| Compound | Space group | Case | Method | Remark | Result | measured |
|---|---|---|---|---|---|---|
| NbCu2 | - | (110) film, about 10 Å thick ({100} on the underlying cubic axes), with Ag for the outermost Cu | r²SCAN | - | mean density of states in a window of roughly ±0.2 eV centred on EF 0.717 states/eV per atom | - |
| Pd2Au5Ag | Pbam | Cu substituting for Ag, 1 in 4 | PBEsol | - | mean density of states in a window of roughly ±0.4 eV centred on EF 0.372 states/eV per atom | - |
| LaNiGe3 | I4mm | (100) surface, 6.6 Å film | r²SCAN | - | mean density of states in a window of roughly ±0.2 eV centred on EF 0.492 states/eV per atom | - |
| Mo2V2S7Se | P1 | Br substituting for S (site 1 of 7), 1 in 14 | MS-PBEl | - | mean density of states in a window of roughly ±0.4 eV centred on EF 0.412 states/eV per atom | - |
| V | Im3̄m, No. 229 | (111) surface, film 16.2 angstroms in thickness | PET-OMAD-S (machine-learned potential) | - | surface energy per unit area 2.77 J m-2 | V (bcc, Im-3m): mean surface energy = 2.5 J/m² |
| Pt₄CuSn | C2/m, No. 12 | (100) surface, film 4.4 angstroms in thickness | HSE06 | - | workfunction 5.17 eV | - |
| TiCuSn4 | P4/mcc | (101) surface, 8.4 Å film | optPBE-vdW | doubtful: it includes the strain energy of another functional's geometry | surface energy per unit area 0.65 J m-2 | - |
| Cd2ZnS2Te | Cm | (010) surface, 4.1 Å film | r2SCAN+SOC | - | E_vac − E_CBM 3.35 eV | - |
| Y8Ge5Te | I-4 | - | LDA | - | mean density of states in a window of roughly ±0.4 eV centred on EF 0.693 states/eV per atom | - |
| HfSn₂S₂Se₄ | - | v_Se⁰ (next to 2 Hf and 1 Sn) in a sheet, supercell size: 27 atoms | LDA | - | ionisation energy 6.07 eV | - |
| RuCu₃Al₆ | P3m1, No. 156 | - | r²SCAN | - | a 4.123 angstrom; c lattice constant 10.08 angstrom | - |
| NbVAl2 | P4/mmm | neutral V vacancy, 32-atom cell | HSE06 | - | mean density of states in a window of roughly ±0.4 eV centred on EF 0.451 states/eV per atom | - |
| PtPdSe₄ | C2/m, No. 12 | sheet, layer count 2 | rVV10 | - | mean density of states in a window of roughly ±0.2 eV centred on EF 0.324 states/eV per atom | - |
| Sc4HfN5 | Immm | (010) surface, 4.5 Å film | GAM | - | mean density of states in a window of roughly ±0.2 eV centred on EF 0.357 states/eV per atom | - |
| GaAl₄N₂P₃ | I4̄m2, No. 119 | - | HSE06 | - | calculated direct band gap 0.627 eV | - |
| ScInN₂ | P3m1, No. 156 | (112̄0) surface, film 3.6 angstroms in thickness | HSE06 | - | calculated direct band gap 2.379 eV | - |
| sodalite-type Sr₄Al₆O₁₂S | - | Sn_Al, 1 out of 12 | HSE06 | - | calculated largest energy gap near the Fermi level 2.703 eV; calculated E_LUMO − E_HOMO 0.855 eV; total spin moment per cell 1 μ_B; maximum site-projected spin moment 0.132 μ_B | - |
| PbPdO₂ | Imma, No. 74 | Pb_Pd⁰, 32-atom simulation cell, with respect to the elemental phases | HSE06 | doubtful: it includes the strain energy of another functional's geometry | defect formation energy 0.75 eV | - |
| chalcopyrite CuBSe₂ | - | Pd_Cu, Pd doping level: 10% | DD-RSH-CAM | - | calculated E_LUMO − E_HOMO 1.484 eV; total spin moment per cell 1 μ_B; maximum site-projected spin moment 0.580 μ_B | - |
| ThCuPO | P4/nmm, No. 129 | - | MACE-MPA-0 (machine-learned potential) | - | formation energy -2.07 eV atom⁻¹ | - |
| Ta₃Ti₂WRu₆ | Imm2, No. 44 | - | PET-OMat-S (machine-learned potential) | - | mean atomic volume 15.4 Å³/atom | - |
| YbOs2Si2 | I4/mmm | Ge substituting for Si, 1 in 10 | MS-B86bl | - | mean density of states in a window of roughly ±0.4 eV centred on EF 0.465 states/eV per atom | - |
| Zr₃TiAs₄ | P3m1, No. 156 | (112̄0) surface, film 9.3 angstroms in thickness | r²SCAN | - | average nearest-neighbor distance 2.578 angstrom; film thickness (nucleus to nucleus) 8.072 angstrom; closest atom–atom distance 2.429 angstrom | - |
| LiBrF4 | I-4 | neutral Br interstitial, 48-atom cell | r²SCAN | - | maximum atomic displacement in the host lattice 0.532 angstrom | - |
| Y₆Ge₂SbSe₃ | P1̄, No. 2 | I_Se (site 2 of 2), 1 out of 12 | r2SCAN+SOC | - | mean density of states in a window of roughly ±0.4 eV centred on EF 0.231 states/eV per atom | - |
| Zr2N2O | C2/m | (001) surface, 12.2 Å film | PBEsol | - | E_vac − E_CBM 3.62 eV | - |
| ZrAuIn | P6₃/mmc, No. 194 | (112̄0) surface, film 7.2 angstroms in thickness | BLYP | doubtful: it includes the strain energy of another functional's geometry | surface energy per unit area 0.89 J m-2 | - |
| SrPd₅Bi₂ | - | (001) film, slab thickness of about 12 Å, surface indexed in the ordered cell | HSE06 | - | workfunction 4.39 eV | - |
| Au4Cu4Sn | I4/m | - | PET-OMAD-S (machine-learned potential) | doubtful: it relaxed to a cell whose proportions differ from the given one's by over 8%; without LO-TO splitting | highest phonon wavenumber at q = 0 (without LO–TO splitting) 205 cm^-1 | - |
| V₂CoGa | P4/mmm, No. 123 | Ru_Co, 1 out of 8 | r²SCAN | - | a 3.627 angstrom; c lattice constant 3.901 angstrom; average distance from the impurity site to the 12 nearest atoms 2.650 angstrom; relative variation of the volume per atom 3.279 % | - |
| PtSe₂Br₂ | C2/m, No. 12 | - | rVV10 | doubtful | hole conductivity effective mass (directional harmonic mean) 1.016 m0 | - |
| Au₅In | P2/m, No. 10 | (110) surface, film 11.4 angstroms in thickness | PBEsol | doubtful: the cells may differ in a second way, such as a distortion that only some of them made, so their differences needn't come from the stated change | workfunction 4.79 eV | - |